First-principles data

r2SCAN+rVV10 run on one Mo atom on free-standing monolayer h-BN with a 21.8° tilt boundary of pentagons and heptagons, with N-N bonds, at its deepest site finished: out-of-plane position relative to the sheet center plane = 2.09 Å, Bader charge of Mo = 1.04 e, Hirshfeld spin population of Mo, N↑ − N↓ = 3.61 Bohr magnetons, net spin moment = 4 Bohr magnetons, r_min(Mo–N) = 1.97 Å
r2SCAN+rVV10 run on K single atom + V_S(top) in free-standing 1T-HfS2 monolayer, activated state for permeation through the membrane finished: out-of-plane position relative to the sheet center plane = -0.90 Å, Bader charge of K = 0.78 e, r_min(K–S) = 2.76 Å, r_min(K–Hf) = 3.56 Å, energy penalty for distorting the sheet = 4.39 eV
r2SCAN+rVV10 run on one Ir atom on free-standing monolayer 1H-MoS2 with one S vacancy in the upper face, at 2% biaxial tension, where it lands from above (remark: this method missed its lab check) finished: out-of-plane position relative to the sheet center plane = 1.69 Å
r2SCAN+rVV10 run on Al single atom + V_Se(top) in free-standing 1T-PtSe2 monolayer, in its adsorbed configuration, reached from the upper face (remark: this method missed its lab check) finished: out-of-plane position relative to the sheet center plane = 0.75 Å
rev-vdW-DF2 run on one Ir atom on suspended single-layer 1H-TaS2 with one O substituting for S on the upper side, in its adsorbed configuration, reached from the upper face (remark: the same calculation in r2SCAN+rVV10 missed its lab check) finished: out-of-plane position relative to the sheet center plane = 1.68 Å
r2SCAN+rVV10 run on one Pt atom on free-standing monolayer 1T-HfS2 with one S vacancy in the upper face, where it lands from above (remark: this method missed its lab check) finished: out-of-plane position relative to the sheet center plane = 1.55 Å
rev-vdW-DF2 run on one Mn atom on free-standing monolayer 1H-TaS2 with one S vacancy in the upper face, where it lands from above (remark: the same calculation in r2SCAN+rVV10 missed its lab check) finished: out-of-plane position relative to the sheet center plane = 2.03 Å
r2SCAN+rVV10 run on Rh single atom + V_S(top) in free-standing 1T-TiS2 monolayer, activated state for permeation through the membrane finished: out-of-plane position relative to the sheet center plane = -0.04 Å, Bader charge of Rh = -0.22 e, r_min(Rh–Ti) = 2.36 Å, r_min(Rh–S) = 2.42 Å, energy penalty for distorting the sheet = 0.67 eV
r2SCAN+rVV10 run on isolated Li atom on substrate-free single-layer h-BN with a 21.8° misorientation tilt boundary of pentagons and heptagons having homonuclear N-N bonds, in its adsorbed configuration, reached from the upper face (remark: this method missed its lab check) finished: out-of-plane position relative to the sheet center plane = 2.13 Å
r2SCAN+rVV10 run on single V atom on freestanding 1H-WS2 monolayer with two adjacent S vacancies in the top S layer, as adsorbed, bottom-side approach (remark: this method missed its lab check) finished: out-of-plane position relative to the sheet center plane = -2.98 Å
r2SCAN+rVV10 run on single Bi atom on freestanding GaSe monolayer with one Se vacancy in the top Se layer, activated state for permeation through the membrane finished: out-of-plane position relative to the sheet center plane = -0.91 Å, Bader charge of Bi = 0.70 e, Hirshfeld spin population of Bi, N↑ − N↓ = 0.24 Bohr magnetons, net spin moment = 1 Bohr magnetons, r_min(Bi–Ga) = 2.73 Å, r_min(Bi–Se) = 2.73 Å
r2SCAN+rVV10 run on one sulfur atom on free-standing single-layer hexagonal BN containing a single nitrogen vacancy, the relaxed defect's two sides differ, and one is called the upper, where it lands from above finished: height above the sheet's mid-plane = 1.33 Å, Bader charge on S = -1.39 e, magnetic moment in the PAW sphere of S = 0.05 μB, distance d(S–B) from the guest S to the sheet's closest B = 1.90 Å, maximal single-atom displacement in the host sheet = 0.81 Å, total magnetic moment = 1 Bohr magnetons
r2SCAN+rVV10 run on one Y atom on free-standing monolayer 1T-PtS2 with one S vacancy in the upper face, where it lands from below (remark: this method missed its lab check) finished: out-of-plane position relative to the sheet center plane = -2.50 Å
r2SCAN+rVV10 run on one manganese atom on free-standing monolayer 1H-MoSe2 with a vacancy of one molybdenum and three of its selenium neighbours (cut from the upper face), as adsorbed, bottom-side approach (remark: this method missed its lab check) finished: out-of-plane position relative to the sheet center plane = -0.53 Å
r2SCAN+rVV10 run on single Ni atom on freestanding 1H-WSe2 monolayer with two adjacent Se vacancies in the top Se layer, activated state for permeation through the membrane finished: out-of-plane position relative to the sheet center plane = -0.52 Å, Bader charge of Ni = -0.03 e, Hirshfeld spin population of Ni, N↑ − N↓ = 0.22 Bohr magnetons, net spin moment = 0 Bohr magnetons, r_min(Ni–Se) = 2.24 Å, r_min(Ni–W) = 2.31 Å
r2SCAN+rVV10 run on one K atom on suspended single-layer 1H-MoTe2 with one O substituting for Te on the upper side, as adsorbed, bottom-side approach (remark: this method missed its lab check) finished: out-of-plane position relative to the sheet center plane = -4.49 Å
r2SCAN+rVV10 run on one Sn atom on free-standing monolayer 1T-HfSe2 with one Se vacancy in the upper face, where it lands from above (remark: this method missed its lab check) finished: out-of-plane position relative to the sheet center plane = 2.44 Å
r2SCAN+rVV10 run on isolated Ta atom on substrate-free single-layer h-BN with a 21.8° misorientation tilt boundary of pentagons and heptagons having homonuclear B-B bonds, as adsorbed, bottom-side approach (remark: this method missed its lab check) finished: out-of-plane position relative to the sheet center plane = -1.39 Å
r2SCAN+rVV10 run on Co single atom + V_Se(top) in free-standing 1T-PtSe2 monolayer, activated state for permeation through the membrane finished: out-of-plane position relative to the sheet center plane = 1.78 Å, Bader charge of Co = 0.68 e, Hirshfeld spin population of Co, N↑ − N↓ = 2.38 Bohr magnetons, net spin moment = 3 Bohr magnetons, r_min(Co–Se) = 2.32 Å, r_min(Co–Pt) = 2.37 Å
r2SCAN+rVV10 run on one Pt atom on suspended single-layer 1H-MoS2 with one O substituting for S on the upper side, as adsorbed, bottom-side approach (remark: this method missed its lab check) finished: out-of-plane position relative to the sheet center plane = -2.73 Å
r2SCAN+rVV10 run on Al adatom on free-standing h-BN monolayer with one 90°-rotated bond (Stone-Wales defect), activated state for permeation through the membrane (remark: the atom heals the defect) finished: out-of-plane position relative to the sheet center plane = -2.36 Å, Bader charge of Al = 0.67 e, Hirshfeld spin population of Al, N↑ − N↓ = 0.25 Bohr magnetons, net spin moment = 1 Bohr magnetons, r_min(Al–N) = 2.04 Å, energy penalty for distorting the sheet = 0.49 eV
r2SCAN+rVV10 run on one Pt atom on suspended single-layer 1H-MoSe2 with one O substituting for Se on the upper side, in its adsorbed configuration, reached from the upper face (remark: this method missed its lab check) finished: out-of-plane position relative to the sheet center plane = 2.76 Å
r2SCAN+rVV10 run on single K atom on freestanding InSe monolayer with one Se vacancy in the top Se layer, as adsorbed, bottom-side approach (remark: this method missed its lab check) finished: out-of-plane position relative to the sheet center plane = -4.94 Å
r2SCAN+rVV10 run on one Ni atom on free-standing monolayer 1H-MoS2 with one S vacancy in the upper face, at 4% biaxial tension, where it lands from above (remark: this method missed its lab check) finished: out-of-plane position relative to the sheet center plane = 1.56 Å